Calculated properties

crystal	space group	functional	DFT bandgap difference (α-NaFeO2 type minus original structure) [eV]	volume change on transformation to the α-NaFeO2-type structure [%]
AgCuI2	I-42d	the relaxation of a second structure type (r²SCAN+rVV10)	-1.11	-16.6
chalcopyrite lithium thioindate	-	the relaxation of a second structure type (r²SCAN+rVV10)	-0.57	-17.5